Calculated properties

methylated amorphous SiO$_2$ with 2.8 Si-CH$_3$/nm² and 1.4 OH/nm² (model of SiOCH), reaction OH* + benzotriazole → C6H4N3* + H2O, at a gas pressure of 10 Pa, in a 1.45 nm² simulation cell by transition-state theory on optB88-vdW//r2SCAN+rVV10 (remark: r2SCAN+rVV10 missed its lab check on sticking probabilities; one patch of a glass that a learned potential made; the slab may have a lower form) → Arrhenius activation energy referenced to the adsorbed state at 250 °C 1.41 eV, log10 of the rate constant from the adsorbed state in s⁻¹ at 250 °C -2.0, common logarithm of the rate coefficient for the reverse process (per second) at 250 °C 6.0, log10 of the reaction probability per impingement at T = 250 °C -10.5
amorphous Si3N4 with 4.3 NH2 and 4.3 NH per nm², reaction Ru(PhEt)(Et-chd) → Ru(PhEt)* + Et-chd (Ru(PhEt)(Et-chd) = (1-ethyl-1,4-cyclohexadiene)(ethylbenzene)ruthenium), 1.16 nm² cell, gas at 10 Pa by transition-state theory on HSE06-D3(BJ)//r2SCAN+rVV10 (remark: r2SCAN+rVV10 missed its lab check on sticking probabilities; a lower path may exist; an approximate top, which may be no true saddle; crowded by its periodic images; its edge-sharing tetrahedra may be unusually reactive; one patch of a glass that a learned potential made; the slab has a lower form) → Arrhenius activation energy referenced to the adsorbed state at 250 °C 1.97 eV, log10 of the rate constant from the adsorbed state in s⁻¹ at 250 °C -3.9
amorphous Al$_2$O$_3$ with 7.2 OH per 100 Å² of surface, reaction OH* + iPrOH → OiPr* + H2O (iPrOH = isopropanol), at a gas pressure of 10 Pa, in a 1.11 nm² simulation cell by transition-state theory on ωB97M-V//r2SCAN+rVV10 (remark: r2SCAN+rVV10 missed its lab check on sticking probabilities; one patch of a glass that a learned potential made; the slab has a lower form) → Arrhenius activation energy referenced to the adsorbed state at 250 °C 0.99 eV, log10 of the rate constant from the adsorbed state in s⁻¹ at 250 °C 2.7, common logarithm of the rate coefficient for the reverse process (per second) at 250 °C 7.9, log10 of the reaction probability per impingement at T = 250 °C -3.6
amorphous HfO$_2$ with 6.7 OH per 100 Å² of surface, reaction Ru(chd)(CO)3 → Ru(chd)(CO)2* + CO (Ru(chd)(CO)3 = tricarbonyl(1,3-cyclohexadiene)ruthenium), at a gas pressure of 10 Pa, in a 1.19 nm² simulation cell by transition-state theory on optB88-vdW//r2SCAN+rVV10 (remark: r2SCAN+rVV10 missed its lab check on sticking probabilities; one patch of a glass that a learned potential made) → Arrhenius activation energy referenced to the adsorbed state at 250 °C 1.37 eV, log10 of the rate constant from the adsorbed state in s⁻¹ at 250 °C -0.4, common logarithm of the rate coefficient for the reverse process (per second) at 250 °C 10.7, log10 of the reaction probability per impingement at T = 250 °C -8.4
clean C54-TiSi$_2$(001), reaction Hf(NMe2)4 → C8H23HfN4* + H* (by C-H scission; Hf(NMe2)4 = tetrakis(dimethylamido)hafnium) at a full inhibitor layer of aniline (bound by aniline → C6H6N* + H*; 4.5 per nm²), at a gas pressure of 10 Pa, in a 1.57 nm² simulation cell by transition-state theory on r2SCAN+rVV10 (remark: not checked against measurements; a higher saddle may lie on the way; the inhibitors move aside, over an unknown barrier; the slab has a lower form; with estimated vibrations) → Arrhenius activation energy referenced to the adsorbed state at 250 °C 2.71 eV, log10 of the forward prefactor in s⁻¹ at 250 °C, with the adsorbed state as the initial state 8.1, log10 of the rate constant from the adsorbed state in s⁻¹ at 250 °C -18.0, common logarithm of the rate coefficient for the reverse process (per second) at 250 °C 1.6, log10 of the reaction probability per impingement at T = 250 °C -32.0
Mo(110) (clean surface), reaction Mo(PhEt)2 → C16H19Mo* + H* (by C-H scission; Mo(PhEt)2 = bis(ethylbenzene)molybdenum), at a gas pressure of 10 Pa, in a 1.12 nm² simulation cell by transition-state theory on optB88-vdW//r2SCAN+rVV10 (remark: r2SCAN+rVV10 missed its lab check on sticking probabilities; a lower path may exist; crowded by its periodic images; the adsorbed molecule has a nearly broken bond) → Arrhenius activation energy referenced to the adsorbed state at 250 °C 0.35 eV, log10 of the rate constant from the adsorbed state in s⁻¹ at 250 °C 10.6
amorphous Si$_2$N$_2$O (1.7 NH$_2$/nm², 3.4 OH/nm², 3.4 NH/nm²), reaction O-H* + MoCl5 → O-MoCl4* + HCl at a full inhibitor layer of (dimethylamino)trimethylsilane (bound by SiMe3(NMe2) + H* → SiC3H9* + C2H7N; 2.5 per nm²), less one molecule per cell,, at a gas pressure of 10 Pa, in a 1.18 nm² simulation cell by transition-state theory on optB88-vdW//r2SCAN+rVV10 (remark: not checked against measurements; an unconfirmed saddle; its edge-sharing tetrahedra may be unusually reactive; one patch of a glass that a learned potential made; the slab has a lower form; with estimated vibrations) → Arrhenius activation energy referenced to the adsorbed state at 400 °C 0.54 eV, log10 of the rate constant from the adsorbed state in s⁻¹ at 400 °C 5.3, common logarithm of the rate coefficient for the reverse process (per second) at 400 °C -1.7, log10 of the reaction probability per impingement at T = 400 °C -5.6
Cu(111) (clean surface), reaction HfCl4 → HfCl3* + Cl* at a full inhibitor layer of 3-hexyne (bound by hexyne → C6H9* + ½ H2; 2.7 per nm²), at a gas pressure of 10 Pa, in a 1.48 nm² simulation cell by transition-state theory on r2SCAN+rVV10 (remark: not checked against measurements; the inhibitors move aside, over an unknown barrier; with estimated vibrations) → Arrhenius activation energy referenced to the adsorbed state at 250 °C 0.45 eV, log10 of the forward prefactor in s⁻¹ at 250 °C, with the adsorbed state as the initial state 13.1, log10 of the rate constant from the adsorbed state in s⁻¹ at 250 °C 8.8, common logarithm of the rate coefficient for the reverse process (per second) at 250 °C 11.1, log10(r$_{fwd}$ / s⁻¹) per site at 250 °C, reverse reaction neglected 4.0
bare Ru(0001), reaction [C4H10O3P]H* + HfCp(NMe2)3 → [C4H10O3P]Hf(C5H5)(NMe2)2* + HNMe2 (HfCp(NMe2)3 = (cyclopentadienyl)tris(dimethylamido)hafnium) at a full inhibitor layer of butylphosphonic acid (bound by BuPO3H2 → PC4H10O3* + ½ H2; 5.7 per nm²), 1.57 nm² cell, gas at 10 Pa by transition-state theory on r2SCAN+rVV10 (remark: not checked against measurements; from a constrained structure, not a true saddle; its electronic state is in doubt; the reference layer relaxed to a lower form; with estimated vibrations) → Arrhenius activation energy referenced to the adsorbed state at 250 °C 6.10 eV, log10 of the forward prefactor in s⁻¹ at 250 °C, with the adsorbed state as the initial state 8.4, log10 of the rate constant from the adsorbed state in s⁻¹ at 250 °C -50.4, log10 of the reaction probability per impingement at T = 250 °C -63.4
W(110) (clean surface), reaction Hf(MeCp)2Me2 → C14H19Hf* + H* (by C-H scission; Hf(MeCp)2Me2 = dimethylbis(methylcyclopentadienyl)hafnium) at a full inhibitor layer of aniline (bound by aniline → C6H6N* + ½ H2; 2.0 per nm²), at a gas pressure of 10 Pa, in a 1.48 nm² simulation cell by transition-state theory on optB88-vdW//r2SCAN+rVV10 (remark: not checked against measurements; an unconfirmed saddle; with estimated vibrations) → Arrhenius activation energy referenced to the adsorbed state at 250 °C 0.74 eV, log10 of the rate constant from the adsorbed state in s⁻¹ at 250 °C 4.2, common logarithm of the rate coefficient for the reverse process (per second) at 250 °C 1.9, log10 of the reaction probability per impingement at T = 250 °C -4.0
clean (100)-oriented TiN surface, reaction Hf(NMe2)4 → C8H23HfN4* + H* (by C-H scission, on the surface's metal atoms; Hf(NMe2)4 = tetrakis(dimethylamido)hafnium), at a gas pressure of 10 Pa, in a 1.16 nm² simulation cell by transition-state theory on rev-vdW-DF2//r2SCAN+rVV10 (remark: this method missed its lab check on sticking probabilities; crowded by its periodic images) → Arrhenius activation energy referenced to the adsorbed state at 250 °C 0.86 eV, log10 of the rate constant from the adsorbed state in s⁻¹ at 250 °C 4.0, common logarithm of the rate coefficient for the reverse process (per second) at 250 °C 6.8, log10 of the reaction probability per impingement at T = 250 °C 0.0
Cu2O(100) with 5.6 bridging OH per nm² (a model of copper's native oxide), carrying the product of RuCp2 → C10H9Ru* + H* (by C-H scission, and then H2O leaves to the gas, taking the surface's OH with it), reaction Ru(C5H5)(C5H4)* + H2 → RuH(C5H4)* + CpH, 1.43 nm² cell, gas at 10 Pa by transition-state theory on HSE06-D3(BJ)//r2SCAN+rVV10 (remark: not checked against measurements; the precursor's own reaction is doubtful) → Arrhenius activation energy referenced to the adsorbed state at 250 °C 1.70 eV, log10 of the rate constant from the adsorbed state in s⁻¹ at 250 °C -5.4, common logarithm of the rate coefficient for the reverse process (per second) at 250 °C 11.1, log10 of the reaction probability per impingement at T = 250 °C -23.9
bare Co(0001), reaction HfCl4 → HfCl3* + Cl*, 0.84 nm² cell, gas at 10 Pa by transition-state theory on optB88-vdW//r2SCAN+rVV10 (remark: r2SCAN+rVV10 missed its lab check on sticking probabilities) → Arrhenius activation energy referenced to the adsorbed state at 250 °C 0.10 eV, log10 of the rate constant from the adsorbed state in s⁻¹ at 250 °C 11.3, common logarithm of the rate coefficient for the reverse process (per second) at 250 °C 10.9, log10(r$_{fwd}$ / s⁻¹) per site at 250 °C, reverse reaction neglected 4.1